First-principles data

Ta monomer on Mo(110) | transition-state theory on r2SCAN+rVV10 (remark: this method missed its lab check on barriers) | single-path hopping rate in the most favorable direction at 25 °C: 1000 s⁻¹ | single-path hopping rate in the most favorable direction at 100 °C: 70000 s⁻¹ | single-path hopping rate in the most favorable direction at 250 °C: 8.6e+06 s⁻¹ | single-path hopping rate in the most favorable direction at 400 °C: 1.2e+08 s⁻¹
aqueous cleavage of the Si-O bond of Si(CH2Cl)(OH)2-OSiH3 (a cluster model of a low-k film or a silane's monolayer) by water (helped by H3PO4), associative pathway, 3 additional explicit waters, etchant concentration 1 mol/L | ωB97M-V/SMD//B3LYP-D4 (remark: this method missed its lab check) | ΔG‡(25 °C, largest rise from reactants or any earlier minimum): 90.8 kJ/mol | decadic logarithm of the Eyring–Polanyi rate per bond in s⁻¹ at 25 °C with etchant at 1 mol dm⁻³: -3.1 | log_10 of the per-bond second-order Eyring rate constant (M⁻¹ s⁻¹) at 25 °C in the dilute limit: -3.1
N adatom on H-terminated Si(111), each top Si atom bearing one H, coverage 0.87 per nm², reacted: NH (with H from the surface, on Si) | HSE06-D3//r2SCAN+rVV10 (remark: not checked against measurements; other products may be lower) | adsorption energy with surface reaction, referenced to the gas-phase molecule (exothermic negative): -4.16 eV
gas-phase dissociative ionization e⁻ + Me2C=CH2 → CH3C(CH2)2⁺ + H + 2 e⁻, parent molecule: isobutene | r2SCAN-D4//ωB97X-D3(BJ) | E$_{th}$ (thermochemical, 0 K): 11.55 eV
a-InGaO (In:Ga = 1:5), O atom (bonded to 1 In and 3 Ga; 3.56 Å from the defect) at interstitial H (charge -1; as a hydroxyl; nearest metals Ga at 2.4 Å, Ga at 2.7 Å, In at 2.7 Å, Ga at 2.9 Å and Ga at 3.6 Å) | DFT-r2SCAN (remark: not checked against measurements; a learned potential made the glass; metals trap two of the electrons, and in HSE06 such forms are almost never as stable as charge +1; includes a lasting rearrangement of the glass; without the cell's charged background, about 0.2 eV higher per unit of positive charge; with the core hole its sign may differ) | initial-state ΔBE(O 1s) vs. the O mean in the defect-free film: -0.45 eV | initial-state ΔBE(O 1s) vs. the same atom without the defect: -0.10 eV
antipolar orthorhombic (Pbca) ZrO2 with Y on 6.25% of the cation sites and Nb on 6.25% of the cation sites, stress-free, one quasi-random Zr28Y2Nb2O64 cell | r2SCAN+rVV10 | mean net Bader charge of Y: 2.25 e | mean net Bader charge of Zr: 2.69 e | mean net Bader charge of Nb: 2.88 e | mean net Bader charge of O: -1.34 e
amorphous multicomponent oxide with In, Ga and Zn cations in a mole ratio of 1:3:2, O atom (bonded to 1 In and 2 Ga; 2.87 Å from the defect) at an O vacancy holding two H (charge +2; as one H on metal and a hydroxyl; the missing O was bonded to 2 Ga and 1 Zn; nearest metals Ga at 1.7 Å, Zn at 1.9 Å, Ga at 2.5 Å, Ga at 3.1 Å and In at 3.5 Å) | HSE06 on r2SCAN geometries (remark: such values missed their lab check; a learned potential made the glass) | ¹⁷O NMR quadrupolar coupling parameter C_Q: 6.03 MHz
aqueous Si-Cl hydrolysis on post-halogen-etch Si (SiH(SiH$_{3}$)$_{2}$-Cl cluster) with H$_{3}$O⁺ as the acid, direct mechanism with no adduct intermediate, 3 additional explicit waters, etchant concentration 1 mol/L | B3LYP-D4/C-PCM (remark: this method missed its lab check; probably too high, as the hydronium must stay beside the bond) | free energy difference at 25 °C between the two points that fix the ωB97M-V barrier (upper minus lower): 113.3 kJ/mol
amorphous In-Ga-Zn oxide (In:Ga:Zn = 1:2:1), O atom (neighbours Ga at 1.83 Å (which has 4 O), Ga at 1.89 Å (4 O), Zn at 1.92 Å (4 O); 2.41 Å from the defect) at an O vacancy (charge 0; the missing O was bonded to 3 Ga; nearest metals Ga at 1.5 Å, Ga at 1.7 Å, Ga at 2.6 Å, Ga at 3.4 Å and Zn at 3.4 Å) | LAK ΔSCF on r2SCAN geometries (remark: not checked against measurements; a learned potential made the glass) | XPS chemical shift ΔE$_{b}$ of the O 1s level relative to its mean in the defect-free film: 0.40 eV
InGaZnO$_{4}$ (amorphous, quench rate = 270 K/ps), Ga atom (neighbours O at 1.85, 1.89, 1.95 and 2.03 Å; H at 1.74 Å; nearest metal Ga at 2.88 Å; 1.74 Å from the defect) at an O vacancy holding two H (charge 0; as two H on metals; the missing O was bonded to 2 In and 2 Ga; nearest metals Ga at 1.8 Å, In at 2.1 Å, Ga at 2.4 Å, In at 2.5 Å and In at 3.6 Å) | DFT-r2SCAN (remark: not checked against measurements; a learned potential made the glass; with the core hole its sign may differ) | initial-state ΔBE(Ga 1s) vs. the Ga mean in the defect-free film: 0.41 eV | initial-state ΔBE(Ga 1s) vs. the same atom without the defect: -0.22 eV
B4 zinc(II) oxide, Al$_{Zn}$-Va$_{Zn}$ complex, charge -1, atom: Al with 4 O at 1.73 to 1.80 Å, part of the defect | PBEsol ΔSCF on r2SCAN geometries (remark: such values missed their lab check, which had only other elements) | Al 2p binding energy minus that of aluminum substituting for zinc in charge state +1: -0.99 eV
Ru(0001), with a quarter layer of O in hcp hollows (2×2), surface Ru atom (bonded to 9 Ru, and to Cl of the adsorbate; 1.2 Å below the adsorbate-free surface's top heavy atom; one of 3 alike) beside the adsorbed product of the step HfCl4 → HfCl3* + Cl*, coverage 0.99 per nm² | PBEsol ΔSCF on r2SCAN+rVV10 geometries (remark: its lab check passed, but had no case like this; the product may have lower forms) | Fermi-referenced Ru 3d5/2 XPS binding energy calibrated to a single measured peak: 279.76 eV | E$_{B}$(Ru 3d5/2) − E$_{B}$(substrate Ru 3d5/2): -0.23 eV